We ran r2SCAN on triclinic Rb₂Os₂O₉ [P-1, no. 2] and found that its calculated electronic band gap is 1.76 eV.
We ran HSE06 on tetragonal potassium metaniobate [P4mm, no. 99] and found that its calculated electronic band gap is 2.96 eV.
We ran HSE06 on tetragonal CaAgN [I4/mmm, no. 139] and found that its calculated electronic band gap is 0.71 eV.
We ran r2SCAN on cubic U₄Ru₇Ge₆ [Im-3m, no. 229] and found that its calculated electronic band gap is 0.00 eV.
When NaLaSb2O7 [Imma] is calculated with HSE06, the calculated electronic band gap is 0.62 eV.
When monoclinic AgHfF₆ [C2/m, no. 12] is calculated with r2SCAN+rVV10, the calculated electronic band gap is 0.89 eV.
We ran HSE06 on monoclinic Sn₃GeSe₄ [Pm, no. 6] and found that its calculated electronic band gap is 1.05 eV.
When rhombohedral KZnRhSe₃ [R3m, no. 160] is calculated with HSE06, the calculated electronic band gap is 2.01 eV.
We ran r2SCAN+rVV10 on rhombohedral Sr₅O₄ [R-3m, no. 166] and found that its calculated electronic band gap is 0.00 eV.
When monoclinic Cd₃₁CmAsTe₂₃S₈ [Cm, no. 8] is calculated with r2SCAN+rVV10, the calculated electronic band gap is 0.98 eV.
When Ru3OsSi4 [Im-3m] is calculated with r2SCAN, the calculated electronic band gap is 0.00 eV.
When tetragonal CsCa₃O [P4/nmm, no. 129] is calculated with r2SCAN, the calculated electronic band gap is 0.00 eV.
We ran GW (G₀W₀@r2SCAN) on orthorhombic Tl₂TiO₃ [Pnma, no. 62] (start: r²SCAN) and found that its calculated electronic band gap is 3.10 eV.
We ran r2SCAN on orthorhombic Ni₃Pt₇B [Cmcm, no. 63] and found that its calculated electronic band gap is 0.00 eV.
When orthorhombic sodium plumbite [Cmcm, no. 63] is calculated with HSEsol, the calculated electronic band gap is 2.29 eV.
We ran r2SCAN on triclinic Ba₅BeTa₂₄O₆₆ [P1, no. 1] and found that its calculated electronic band gap is 3.93 eV.